Relaxed structures from a DFT study of these cases:
- a 2-atom Zn cluster on Cu(100)
- a single Zn adatom on Cu(100)
- a 3-atom Zn cluster on Cu(100)
- a 4-atom Zn cluster on Cu(100)
- a 5-atom Zn cluster on Cu(100)
- a 6-atom Zn cluster on Cu(100)

They can include metastable forms and reference structures, such as a clean host or a free molecule. Learned potentials proposed many of the starting structures, and made any amorphous part.

A slab (Cu80Zn3), relaxed in r2SCAN+rVV10 with the first 32 atoms held:
83
Lattice="10.0709 0 0 0 10.0709 0 0 0 25.6" pbc="T T F"
Cu 0 0 2
Cu 2.518 0 2
Cu 5.035 0 2
Cu 7.553 0 2
Cu 0 2.518 2
Cu 2.518 2.518 2
Cu 5.035 2.518 2
Cu 7.553 2.518 2
Cu 0 5.035 2
Cu 2.518 5.035 2
Cu 5.035 5.035 2
Cu 7.553 5.035 2
Cu 0 7.553 2
Cu 2.518 7.553 2
Cu 5.035 7.553 2
Cu 7.553 7.553 2
Cu 1.259 1.259 3.78
Cu 3.777 1.259 3.78
Cu 6.294 1.259 3.78
Cu 8.812 1.259 3.78
Cu 1.259 3.777 3.78
Cu 3.777 3.777 3.78
Cu 6.294 3.777 3.78
Cu 8.812 3.777 3.78
Cu 1.259 6.294 3.78
Cu 3.777 6.294 3.78
Cu 6.294 6.294 3.78
Cu 8.812 6.294 3.78
Cu 1.259 8.812 3.78
Cu 3.777 8.812 3.78
Cu 6.294 8.812 3.78
Cu 8.812 8.812 3.78
Cu -0.001 0 5.565
Cu 2.521 0.001 5.565
Cu 5.032 0.001 5.565
Cu 7.554 0 5.565
Cu -0.001 2.518 5.565
Cu 2.521 2.517 5.565
Cu 5.032 2.517 5.565
Cu 7.554 2.518 5.566
Cu 2.516 5.034 5.563
Cu 5.037 5.034 5.564
Cu 7.555 5.041 5.566
Cu 10.069 5.041 5.566
Cu 7.555 7.547 5.566
Cu 10.069 7.548 5.566
Cu 2.516 7.555 5.563
Cu 5.037 7.555 5.563
Cu 8.812 1.259 7.346
Cu 8.812 3.788 7.344
Cu 3.777 6.294 7.344
Cu 8.812 8.801 7.344
Cu 1.256 1.259 7.351
Cu 3.777 1.259 7.364
Cu 6.297 1.259 7.351
Cu 1.25 3.774 7.352
Cu 3.776 3.775 7.351
Cu 6.303 3.774 7.353
Cu 1.256 6.294 7.351
Cu 6.297 6.294 7.351
Cu 8.812 6.294 7.381
Cu 1.25 8.815 7.352
Cu 3.777 8.814 7.351
Cu 6.303 8.815 7.352
Cu 0.011 0.029 9.114
Cu 7.542 0.029 9.114
Cu 0.011 2.489 9.114
Cu 2.515 2.52 9.083
Cu 5.038 2.52 9.083
Cu 7.542 2.489 9.114
Cu 0.071 5.028 9.134
Cu 2.533 5.036 9.078
Cu 5.021 5.036 9.078
Cu 7.483 5.028 9.134
Cu 0.071 7.561 9.134
Cu 2.533 7.553 9.078
Cu 5.021 7.553 9.078
Cu 7.483 7.561 9.134
Cu 2.515 10.069 9.083
Cu 5.038 10.069 9.083
Zn 8.812 3.752 10.762
Zn 8.812 6.295 10.807
Zn 8.812 8.837 10.762

A slab (Cu80Zn3), relaxed in r2SCAN+rVV10 with the first 32 atoms held:
83
Lattice="10.0709 0 0 0 10.0709 0 0 0 25.6" pbc="T T F"
Cu 0 0 2
Cu 2.518 0 2
Cu 5.035 0 2
Cu 7.553 0 2
Cu 0 2.518 2
Cu 2.518 2.518 2
Cu 5.035 2.518 2
Cu 7.553 2.518 2
Cu 0 5.035 2
Cu 2.518 5.035 2
Cu 5.035 5.035 2
Cu 7.553 5.035 2
Cu 0 7.553 2
Cu 2.518 7.553 2
Cu 5.035 7.553 2
Cu 7.553 7.553 2
Cu 1.259 1.259 3.78
Cu 3.777 1.259 3.78
Cu 6.294 1.259 3.78
Cu 8.812 1.259 3.78
Cu 1.259 3.777 3.78
Cu 3.777 3.777 3.78
Cu 6.294 3.777 3.78
Cu 8.812 3.777 3.78
Cu 1.259 6.294 3.78
Cu 3.777 6.294 3.78
Cu 6.294 6.294 3.78
Cu 8.812 6.294 3.78
Cu 1.259 8.812 3.78
Cu 3.777 8.812 3.78
Cu 6.294 8.812 3.78
Cu 8.812 8.812 3.78
Cu 0.006 -0.001 5.565
Cu 2.512 -0.001 5.565
Cu 5.035 0 5.565
Cu 7.553 0 5.565
Cu 2.519 2.516 5.563
Cu 5.036 2.521 5.564
Cu 7.553 2.521 5.564
Cu 10.069 2.516 5.563
Cu 2.519 5.037 5.563
Cu 5.036 5.033 5.565
Cu 7.553 5.033 5.564
Cu 10.069 5.037 5.563
Cu 0.006 7.554 5.565
Cu 2.512 7.554 5.565
Cu 5.035 7.553 5.565
Cu 7.553 7.553 5.565
Cu 1.259 3.777 7.344
Cu 8.81 3.777 7.35
Cu 3.766 8.812 7.342
Cu 6.295 8.812 7.345
Cu 8.823 8.812 7.342
Cu 1.259 1.257 7.351
Cu 3.78 1.251 7.352
Cu 6.294 1.257 7.35
Cu 8.809 1.251 7.351
Cu 3.779 3.777 7.35
Cu 6.294 3.777 7.362
Cu 1.259 6.296 7.351
Cu 3.78 6.302 7.352
Cu 6.294 6.296 7.35
Cu 8.809 6.302 7.352
Cu 1.259 8.812 7.378
Cu 5.064 0.011 9.112
Cu 7.524 0.012 9.112
Cu 2.525 0.069 9.131
Cu 10.064 0.069 9.131
Cu 0 2.532 9.077
Cu 2.518 2.532 9.077
Cu 5.034 2.516 9.082
Cu 7.555 2.516 9.082
Cu 0 5.021 9.077
Cu 2.518 5.021 9.077
Cu 5.034 5.037 9.082
Cu 7.555 5.037 9.082
Cu 2.525 7.485 9.131
Cu 5.064 7.542 9.113
Cu 7.524 7.542 9.113
Cu 10.064 7.485 9.131
Zn 1.259 8.812 10.809
Zn 3.803 8.812 10.762
Zn 8.787 8.812 10.762

A slab (Cu80Zn3), relaxed in r2SCAN+rVV10 with the first 32 atoms held:
83
Lattice="10.0709 0 0 0 10.0709 0 0 0 25.6" pbc="T T F"
Cu 0 0 2
Cu 2.518 0 2
Cu 5.035 0 2
Cu 7.553 0 2
Cu 0 2.518 2
Cu 2.518 2.518 2
Cu 5.035 2.518 2
Cu 7.553 2.518 2
Cu 0 5.035 2
Cu 2.518 5.035 2
Cu 5.035 5.035 2
Cu 7.553 5.035 2
Cu 0 7.553 2
Cu 2.518 7.553 2
Cu 5.035 7.553 2
Cu 7.553 7.553 2
Cu 1.259 1.259 3.78
Cu 3.777 1.259 3.78
Cu 6.294 1.259 3.78
Cu 8.812 1.259 3.78
Cu 1.259 3.777 3.78
Cu 3.777 3.777 3.78
Cu 6.294 3.777 3.78
Cu 8.812 3.777 3.78
Cu 1.259 6.294 3.78
Cu 3.777 6.294 3.78
Cu 6.294 6.294 3.78
Cu 8.812 6.294 3.78
Cu 1.259 8.812 3.78
Cu 3.777 8.812 3.78
Cu 6.294 8.812 3.78
Cu 8.812 8.812 3.78
Cu 0.001 0.001 5.566
Cu 2.519 0.002 5.565
Cu 5.034 0.002 5.565
Cu 7.552 0.001 5.566
Cu -0.001 2.518 5.563
Cu 2.519 2.518 5.569
Cu 5.035 2.518 5.569
Cu 7.554 2.518 5.563
Cu 0.001 5.035 5.566
Cu 2.519 5.034 5.566
Cu 5.034 5.034 5.566
Cu 7.552 5.035 5.566
Cu 0.005 7.553 5.561
Cu 2.517 7.553 5.565
Cu 5.037 7.553 5.566
Cu 7.548 7.553 5.561
Cu 8.813 6.301 7.338
Cu 8.813 8.805 7.338
Cu 1.254 1.26 7.359
Cu 3.777 1.257 7.361
Cu 6.3 1.26 7.358
Cu 8.812 1.258 7.351
Cu 1.254 3.776 7.359
Cu 3.777 3.779 7.361
Cu 6.3 3.775 7.358
Cu 8.812 3.778 7.351
Cu 1.253 6.292 7.354
Cu 3.776 6.296 7.352
Cu 6.3 6.291 7.353
Cu 1.253 8.814 7.354
Cu 3.776 8.81 7.352
Cu 6.3 8.815 7.353
Cu 0.017 0.032 9.117
Cu 7.537 0.032 9.115
Cu 2.516 2.518 9.087
Cu 5.038 2.518 9.086
Cu 7.559 2.518 9.097
Cu 10.065 2.518 9.098
Cu 0.017 5.003 9.117
Cu 2.519 5.037 9.086
Cu 5.035 5.037 9.085
Cu 7.537 5.003 9.116
Cu 0.054 7.553 9.128
Cu 2.528 7.553 9.084
Cu 5.026 7.553 9.082
Cu 7.499 7.553 9.121
Cu 2.519 10.07 9.086
Cu 5.035 10.07 9.085
Zn 8.814 6.212 10.786
Zn 8.814 8.894 10.786
Zn 8.604 7.553 12.954

A slab (Cu80Zn3), relaxed in RPBE with the first 32 atoms held:
83
Lattice="10.3891 0 0 0 10.3891 0 0 0 26.409" pbc="T T F"
Cu 0 0 2.063
Cu 2.598 0 2.063
Cu 5.194 0 2.063
Cu 7.792 0 2.063
Cu 0 2.598 2.063
Cu 2.598 2.598 2.063
Cu 5.194 2.598 2.063
Cu 7.792 2.598 2.063
Cu 0 5.194 2.063
Cu 2.598 5.194 2.063
Cu 5.194 5.194 2.063
Cu 7.792 5.194 2.063
Cu 0 7.792 2.063
Cu 2.598 7.792 2.063
Cu 5.194 7.792 2.063
Cu 7.792 7.792 2.063
Cu 1.299 1.299 3.9
Cu 3.896 1.299 3.9
Cu 6.493 1.299 3.9
Cu 9.091 1.299 3.9
Cu 1.299 3.896 3.9
Cu 3.896 3.896 3.9
Cu 6.493 3.896 3.9
Cu 9.091 3.896 3.9
Cu 1.299 6.493 3.9
Cu 3.896 6.493 3.9
Cu 6.493 6.493 3.9
Cu 9.091 6.493 3.9
Cu 1.299 9.091 3.9
Cu 3.896 9.091 3.9
Cu 6.493 9.091 3.9
Cu 9.091 9.091 3.9
Cu 0.006 0 5.735
Cu 2.591 0 5.735
Cu 5.195 0 5.737
Cu 7.792 0 5.737
Cu 2.599 2.594 5.736
Cu 5.195 2.598 5.738
Cu 7.791 2.599 5.738
Cu 10.388 2.594 5.736
Cu 2.599 5.198 5.736
Cu 5.195 5.194 5.739
Cu 7.791 5.194 5.738
Cu 10.388 5.198 5.736
Cu 0.006 7.792 5.735
Cu 2.591 7.792 5.735
Cu 5.195 7.792 5.737
Cu 7.792 7.792 5.737
Cu 1.299 1.293 7.58
Cu 3.898 1.286 7.58
Cu 6.493 1.29 7.582
Cu 9.089 1.287 7.58
Cu 1.299 3.896 7.569
Cu 3.898 3.896 7.573
Cu 6.493 3.896 7.586
Cu 9.088 3.896 7.573
Cu 1.299 6.499 7.58
Cu 3.898 6.505 7.58
Cu 6.493 6.502 7.582
Cu 9.089 6.506 7.58
Cu 1.299 9.091 7.599
Cu 3.882 9.091 7.562
Cu 6.493 9.091 7.573
Cu 9.105 9.091 7.562
Cu 2.599 2.611 9.347
Cu 10.388 2.611 9.347
Cu 2.599 5.181 9.347
Cu 10.388 5.182 9.347
Cu 5.219 0.006 9.391
Cu 7.768 0.006 9.391
Cu 2.604 0.063 9.412
Cu 10.383 0.063 9.412
Cu 5.193 2.595 9.351
Cu 7.793 2.595 9.351
Cu 5.193 5.197 9.351
Cu 7.793 5.197 9.351
Cu 2.604 7.729 9.412
Cu 10.383 7.729 9.412
Cu 5.219 7.786 9.391
Cu 7.768 7.786 9.391
Zn 3.93 9.09 11.132
Zn 9.058 9.09 11.132
Zn 1.299 9.09 11.176

A slab (Cu80Zn3), relaxed in PBEsol with the first 32 atoms held:
83
Lattice="10.08 0 0 0 10.08 0 0 0 25.623" pbc="T T F"
Cu 0 0 2.002
Cu 2.52 0 2.002
Cu 5.04 0 2.002
Cu 7.56 0 2.002
Cu 0 2.52 2.002
Cu 2.52 2.52 2.002
Cu 5.04 2.52 2.002
Cu 7.56 2.52 2.002
Cu 0 5.04 2.002
Cu 2.52 5.04 2.002
Cu 5.04 5.04 2.002
Cu 7.56 5.04 2.002
Cu 0 7.56 2.002
Cu 2.52 7.56 2.002
Cu 5.04 7.56 2.002
Cu 7.56 7.56 2.002
Cu 1.26 1.26 3.783
Cu 3.78 1.26 3.783
Cu 6.3 1.26 3.783
Cu 8.82 1.26 3.783
Cu 1.26 3.78 3.783
Cu 3.78 3.78 3.783
Cu 6.3 3.78 3.783
Cu 8.82 3.78 3.783
Cu 1.26 6.3 3.783
Cu 3.78 6.3 3.783
Cu 6.3 6.3 3.783
Cu 8.82 6.3 3.783
Cu 1.26 8.82 3.783
Cu 3.78 8.82 3.783
Cu 6.3 8.82 3.783
Cu 8.82 8.82 3.783
Cu 0.006 -0.001 5.568
Cu 2.515 -0.001 5.568
Cu 5.04 0 5.568
Cu 7.56 0 5.568
Cu 2.522 2.518 5.566
Cu 5.04 2.523 5.567
Cu 7.56 2.523 5.567
Cu 10.078 2.518 5.566
Cu 2.522 5.042 5.566
Cu 5.04 5.037 5.568
Cu 7.56 5.037 5.568
Cu 10.079 5.042 5.566
Cu 0.006 7.561 5.568
Cu 2.515 7.561 5.568
Cu 5.04 7.56 5.568
Cu 7.56 7.56 5.568
Cu 1.26 3.78 7.347
Cu 3.769 8.82 7.345
Cu 6.3 8.82 7.348
Cu 8.831 8.82 7.345
Cu 1.26 1.258 7.354
Cu 3.783 1.252 7.355
Cu 6.3 1.258 7.354
Cu 8.817 1.252 7.355
Cu 3.782 3.78 7.353
Cu 6.3 3.78 7.366
Cu 8.818 3.78 7.353
Cu 1.26 6.302 7.355
Cu 3.783 6.308 7.355
Cu 6.3 6.302 7.354
Cu 8.817 6.308 7.355
Cu 1.26 8.82 7.381
Cu 5.069 0.011 9.113
Cu 7.531 0.012 9.113
Cu 2.528 0.069 9.132
Cu 10.073 0.069 9.132
Cu 0 2.535 9.078
Cu 2.52 2.535 9.078
Cu 5.038 2.518 9.082
Cu 7.562 2.518 9.082
Cu 0 5.026 9.078
Cu 2.52 5.026 9.078
Cu 5.038 5.042 9.082
Cu 7.562 5.042 9.082
Cu 2.527 7.492 9.132
Cu 5.069 7.548 9.113
Cu 7.531 7.548 9.113
Cu 10.073 7.492 9.132
Zn 1.26 8.82 10.811
Zn 3.806 8.82 10.764
Zn 8.795 8.82 10.764

A slab (Cu80Zn3), relaxed in RPBE with the first 32 atoms held:
83
Lattice="10.3891 0 0 0 10.3891 0 0 0 26.409" pbc="T T F"
Cu 0 0 2.063
Cu 2.598 0 2.063
Cu 5.194 0 2.063
Cu 7.792 0 2.063
Cu 0 2.598 2.063
Cu 2.598 2.598 2.063
Cu 5.194 2.598 2.063
Cu 7.792 2.598 2.063
Cu 0 5.194 2.063
Cu 2.598 5.194 2.063
Cu 5.194 5.194 2.063
Cu 7.792 5.194 2.063
Cu 0 7.792 2.063
Cu 2.598 7.792 2.063
Cu 5.194 7.792 2.063
Cu 7.792 7.792 2.063
Cu 1.299 1.299 3.9
Cu 3.896 1.299 3.9
Cu 6.493 1.299 3.9
Cu 9.091 1.299 3.9
Cu 1.299 3.896 3.9
Cu 3.896 3.896 3.9
Cu 6.493 3.896 3.9
Cu 9.091 3.896 3.9
Cu 1.299 6.493 3.9
Cu 3.896 6.493 3.9
Cu 6.493 6.493 3.9
Cu 9.091 6.493 3.9
Cu 1.299 9.091 3.9
Cu 3.896 9.091 3.9
Cu 6.493 9.091 3.9
Cu 9.091 9.091 3.9
Cu 0.002 0 5.736
Cu 2.597 0.001 5.738
Cu 5.195 0.001 5.738
Cu 7.791 0 5.736
Cu 2.597 2.597 5.742
Cu 5.195 2.598 5.742
Cu 7.793 2.597 5.737
Cu 10.388 2.598 5.737
Cu 0.002 5.194 5.737
Cu 2.597 5.194 5.738
Cu 5.195 5.194 5.738
Cu 7.791 5.194 5.737
Cu 0.006 7.792 5.729
Cu 2.594 7.792 5.738
Cu 5.197 7.792 5.738
Cu 7.786 7.792 5.729
Cu 1.29 1.297 7.586
Cu 3.896 1.297 7.582
Cu 6.501 1.297 7.585
Cu 9.091 1.293 7.576
Cu 1.29 3.898 7.586
Cu 3.896 3.898 7.582
Cu 6.501 3.897 7.585
Cu 9.091 3.902 7.576
Cu 1.287 6.493 7.584
Cu 3.895 6.495 7.574
Cu 6.504 6.492 7.583
Cu 9.091 6.504 7.559
Cu 1.287 9.091 7.584
Cu 3.895 9.089 7.573
Cu 6.504 9.092 7.583
Cu 9.091 9.08 7.559
Cu 5.185 7.792 9.347
Cu 0.011 0.027 9.397
Cu 2.598 0 9.353
Cu 5.193 0 9.352
Cu 7.782 0.027 9.395
Cu 2.596 2.597 9.355
Cu 5.196 2.597 9.355
Cu 7.798 2.597 9.363
Cu 10.383 2.597 9.363
Cu 0.011 5.168 9.397
Cu 2.598 5.195 9.353
Cu 5.193 5.195 9.352
Cu 7.782 5.168 9.395
Cu 0.046 7.792 9.415
Cu 2.605 7.792 9.351
Cu 7.745 7.792 9.409
Zn 9.093 6.398 11.168
Zn 9.093 9.186 11.168
Zn 9.076 7.792 13.517

A slab (Cu80Zn3), relaxed in PBEsol with the first 32 atoms held:
83
Lattice="10.08 0 0 0 10.08 0 0 0 25.623" pbc="T T F"
Cu 0 0 2.002
Cu 2.52 0 2.002
Cu 5.04 0 2.002
Cu 7.56 0 2.002
Cu 0 2.52 2.002
Cu 2.52 2.52 2.002
Cu 5.04 2.52 2.002
Cu 7.56 2.52 2.002
Cu 0 5.04 2.002
Cu 2.52 5.04 2.002
Cu 5.04 5.04 2.002
Cu 7.56 5.04 2.002
Cu 0 7.56 2.002
Cu 2.52 7.56 2.002
Cu 5.04 7.56 2.002
Cu 7.56 7.56 2.002
Cu 1.26 1.26 3.783
Cu 3.78 1.26 3.783
Cu 6.3 1.26 3.783
Cu 8.82 1.26 3.783
Cu 1.26 3.78 3.783
Cu 3.78 3.78 3.783
Cu 6.3 3.78 3.783
Cu 8.82 3.78 3.783
Cu 1.26 6.3 3.783
Cu 3.78 6.3 3.783
Cu 6.3 6.3 3.783
Cu 8.82 6.3 3.783
Cu 1.26 8.82 3.783
Cu 3.78 8.82 3.783
Cu 6.3 8.82 3.783
Cu 8.82 8.82 3.783
Cu 0.001 0.001 5.569
Cu 2.521 0.002 5.568
Cu 5.039 0.002 5.568
Cu 7.559 0.001 5.569
Cu -0.001 2.52 5.566
Cu 2.521 2.52 5.572
Cu 5.039 2.52 5.572
Cu 7.561 2.52 5.566
Cu 0.001 5.039 5.569
Cu 2.521 5.038 5.569
Cu 5.039 5.038 5.569
Cu 7.559 5.039 5.569
Cu 0.005 7.56 5.564
Cu 2.519 7.56 5.568
Cu 5.041 7.56 5.569
Cu 7.555 7.56 5.564
Cu 8.821 6.307 7.341
Cu 8.821 8.813 7.341
Cu 1.255 1.261 7.362
Cu 3.78 1.258 7.364
Cu 6.305 1.261 7.362
Cu 8.82 1.259 7.355
Cu 1.255 3.779 7.362
Cu 3.78 3.782 7.364
Cu 6.305 3.779 7.362
Cu 8.82 3.781 7.355
Cu 1.254 6.298 7.358
Cu 3.78 6.302 7.356
Cu 6.305 6.297 7.357
Cu 1.254 8.822 7.358
Cu 3.78 8.819 7.355
Cu 6.305 8.823 7.356
Cu 0.017 0.032 9.118
Cu 7.544 0.032 9.116
Cu 2.518 2.52 9.087
Cu 5.042 2.52 9.087
Cu 7.566 2.52 9.098
Cu 10.074 2.52 9.098
Cu 0.017 5.008 9.118
Cu 2.521 5.041 9.086
Cu 5.039 5.041 9.086
Cu 7.544 5.008 9.116
Cu 0.054 7.56 9.128
Cu 2.53 7.56 9.084
Cu 5.031 7.56 9.083
Cu 7.505 7.56 9.121
Cu 2.521 10.079 9.086
Cu 5.039 10.079 9.086
Zn 8.822 6.218 10.788
Zn 8.822 8.902 10.788
Zn 8.612 7.56 12.959

A slab (Cu80Zn4), relaxed in r2SCAN+rVV10 with the first 32 atoms held:
84
Lattice="10.0709 0 0 0 10.0709 0 0 0 25.6" pbc="T T F"
Cu 0 0 2
Cu 2.518 0 2
Cu 5.035 0 2
Cu 7.553 0 2
Cu 0 2.518 2
Cu 2.518 2.518 2
Cu 5.035 2.518 2
Cu 7.553 2.518 2
Cu 0 5.035 2
Cu 2.518 5.035 2
Cu 5.035 5.035 2
Cu 7.553 5.035 2
Cu 0 7.553 2
Cu 2.518 7.553 2
Cu 5.035 7.553 2
Cu 7.553 7.553 2
Cu 1.259 1.259 3.78
Cu 3.777 1.259 3.78
Cu 6.294 1.259 3.78
Cu 8.812 1.259 3.78
Cu 1.259 3.777 3.78
Cu 3.777 3.777 3.78
Cu 6.294 3.777 3.78
Cu 8.812 3.777 3.78
Cu 1.259 6.294 3.78
Cu 3.777 6.294 3.78
Cu 6.294 6.294 3.78
Cu 8.812 6.294 3.78
Cu 1.259 8.812 3.78
Cu 3.777 8.812 3.78
Cu 6.294 8.812 3.78
Cu 8.812 8.812 3.78
Cu 0 0.001 5.566
Cu 2.524 0 5.564
Cu 0 2.52 5.564
Cu 2.515 2.518 5.56
Cu 5.038 2.516 5.566
Cu 7.554 2.52 5.568
Cu 0.002 5.035 5.564
Cu 2.515 5.038 5.566
Cu 5.036 5.035 5.563
Cu 7.554 5.032 5.562
Cu 2.521 7.55 5.562
Cu 0.001 7.552 5.564
Cu 5.034 7.559 5.574
Cu 7.549 7.558 5.572
Cu 5.029 10.067 5.563
Cu 7.554 10.068 5.563
Cu 6.301 1.248 7.344
Cu 1.256 1.25 7.349
Cu 3.778 1.264 7.346
Cu 3.781 3.777 7.348
Cu 6.295 6.299 7.35
Cu 1.268 8.811 7.341
Cu 8.814 8.812 7.348
Cu 8.809 1.259 7.354
Cu 1.258 3.775 7.353
Cu 6.297 3.776 7.35
Cu 8.813 3.78 7.359
Cu 1.255 6.3 7.354
Cu 3.781 6.294 7.355
Cu 8.806 6.296 7.35
Cu 3.769 8.804 7.372
Cu 6.286 8.825 7.368
Cu 4.987 0.049 9.119
Cu 10.062 0.013 9.117
Cu 2.502 0.059 9.131
Cu 0.006 2.517 9.085
Cu 2.52 2.527 9.077
Cu 5.03 2.557 9.114
Cu 7.577 2.555 9.115
Cu 0 5.037 9.084
Cu 2.519 5.017 9.083
Cu 5.041 5.024 9.091
Cu 7.549 5.042 9.092
Cu 2.507 7.477 9.132
Cu 5.046 7.484 9.142
Cu 7.573 7.531 9.119
Cu 10.037 7.538 9.111
Cu 7.626 10.065 9.14
Zn 6.337 1.307 10.775
Zn 1.232 8.786 10.77
Zn 3.767 8.771 10.835
Zn 6.319 8.787 10.789

A slab (Cu80Zn4), relaxed in r2SCAN+rVV10 with the first 32 atoms held:
84
Lattice="10.0709 0 0 0 10.0709 0 0 0 25.6" pbc="T T F"
Cu 0 0 2
Cu 2.518 0 2
Cu 5.035 0 2
Cu 7.553 0 2
Cu 0 2.518 2
Cu 2.518 2.518 2
Cu 5.035 2.518 2
Cu 7.553 2.518 2
Cu 0 5.035 2
Cu 2.518 5.035 2
Cu 5.035 5.035 2
Cu 7.553 5.035 2
Cu 0 7.553 2
Cu 2.518 7.553 2
Cu 5.035 7.553 2
Cu 7.553 7.553 2
Cu 1.259 1.259 3.78
Cu 3.777 1.259 3.78
Cu 6.294 1.259 3.78
Cu 8.812 1.259 3.78
Cu 1.259 3.777 3.78
Cu 3.777 3.777 3.78
Cu 6.294 3.777 3.78
Cu 8.812 3.777 3.78
Cu 1.259 6.294 3.78
Cu 3.777 6.294 3.78
Cu 6.294 6.294 3.78
Cu 8.812 6.294 3.78
Cu 1.259 8.812 3.78
Cu 3.777 8.812 3.78
Cu 6.294 8.812 3.78
Cu 8.812 8.812 3.78
Cu 2.519 0.004 5.564
Cu 5.034 0.004 5.565
Cu 0.002 2.517 5.564
Cu 2.519 2.52 5.568
Cu 5.034 2.52 5.568
Cu 7.551 2.517 5.564
Cu 0.003 5.035 5.565
Cu 2.519 5.033 5.565
Cu 5.034 5.033 5.565
Cu 7.551 5.035 5.565
Cu 2.517 7.553 5.565
Cu 5.036 7.553 5.565
Cu 7.558 7.557 5.564
Cu 10.066 7.557 5.564
Cu 7.562 10.065 5.573
Cu 10.062 10.065 5.573
Cu 8.812 3.775 7.347
Cu 8.812 6.295 7.335
Cu 1.254 8.817 7.34
Cu 3.777 8.816 7.345
Cu 6.3 8.817 7.34
Cu 1.255 1.251 7.358
Cu 3.777 1.259 7.355
Cu 6.298 1.251 7.358
Cu 8.812 1.256 7.352
Cu 1.256 3.775 7.354
Cu 3.776 3.782 7.365
Cu 6.297 3.775 7.354
Cu 1.26 6.296 7.351
Cu 3.777 6.304 7.352
Cu 6.293 6.296 7.351
Cu 8.812 8.801 7.404
Cu 2.546 0.019 9.118
Cu 5.007 0.019 9.118
Cu 0.002 0.067 9.148
Cu 7.551 0.067 9.148
Cu 2.515 2.521 9.087
Cu 5.039 2.521 9.087
Cu 7.558 2.526 9.095
Cu 10.066 2.526 9.095
Cu 0.013 4.991 9.114
Cu 2.516 5.042 9.085
Cu 5.037 5.042 9.085
Cu 7.54 4.991 9.114
Cu 0.053 7.502 9.128
Cu 7.5 7.502 9.128
Cu 2.552 7.553 9.117
Cu 5.002 7.553 9.117
Zn 8.812 6.229 10.789
Zn 1.3 8.847 10.789
Zn 6.253 8.847 10.789
Zn 8.812 8.842 10.854

A slab (Cu80Zn4), relaxed in r2SCAN+rVV10 with the first 32 atoms held:
84
Lattice="10.0709 0 0 0 10.0709 0 0 0 25.6" pbc="T T F"
Cu 0 0 2
Cu 2.518 0 2
Cu 5.035 0 2
Cu 7.553 0 2
Cu 0 2.518 2
Cu 2.518 2.518 2
Cu 5.035 2.518 2
Cu 7.553 2.518 2
Cu 0 5.035 2
Cu 2.518 5.035 2
Cu 5.035 5.035 2
Cu 7.553 5.035 2
Cu 0 7.553 2
Cu 2.518 7.553 2
Cu 5.035 7.553 2
Cu 7.553 7.553 2
Cu 1.259 1.259 3.78
Cu 3.777 1.259 3.78
Cu 6.294 1.259 3.78
Cu 8.812 1.259 3.78
Cu 1.259 3.777 3.78
Cu 3.777 3.777 3.78
Cu 6.294 3.777 3.78
Cu 8.812 3.777 3.78
Cu 1.259 6.294 3.78
Cu 3.777 6.294 3.78
Cu 6.294 6.294 3.78
Cu 8.812 6.294 3.78
Cu 1.259 8.812 3.78
Cu 3.777 8.812 3.78
Cu 6.294 8.812 3.78
Cu 8.812 8.812 3.78
Cu 0.001 0 5.564
Cu 2.521 -0.001 5.568
Cu 5.035 0 5.556
Cu 7.55 0 5.568
Cu 0.001 2.519 5.566
Cu 2.515 2.52 5.566
Cu 5.035 2.515 5.568
Cu 7.556 2.52 5.565
Cu 0 5.036 5.561
Cu 2.516 5.035 5.567
Cu 5.035 5.036 5.564
Cu 7.554 5.036 5.566
Cu 0 7.552 5.566
Cu 2.515 7.551 5.566
Cu 5.035 7.556 5.569
Cu 7.555 7.551 5.566
Cu 3.771 1.264 7.346
Cu 6.3 1.265 7.345
Cu 3.771 8.806 7.347
Cu 6.3 8.807 7.346
Cu 1.26 1.254 7.355
Cu 8.813 1.255 7.353
Cu 1.26 3.775 7.355
Cu 3.78 3.777 7.354
Cu 6.29 3.778 7.353
Cu 8.812 3.776 7.353
Cu 1.259 6.295 7.355
Cu 3.78 6.294 7.355
Cu 6.29 6.295 7.355
Cu 8.81 6.295 7.355
Cu 1.259 8.816 7.355
Cu 8.812 8.816 7.354
Cu 5.036 0.001 9.047
Cu 7.626 0.001 9.148
Cu 0.001 2.514 9.093
Cu 2.488 2.548 9.113
Cu 5.036 2.591 9.148
Cu 7.587 2.551 9.11
Cu 2.519 5.035 9.094
Cu 5.034 5.035 9.106
Cu 7.549 5.036 9.094
Cu 10.069 5.034 9.082
Cu 2.487 7.523 9.113
Cu 7.584 7.523 9.113
Cu 0 7.555 9.094
Cu 0 10.07 9.106
Cu 2.445 0 9.15
Cu 5.035 7.481 9.15
Zn 3.725 1.314 10.796
Zn 6.356 1.321 10.794
Zn 3.723 8.758 10.797
Zn 6.349 8.76 10.796
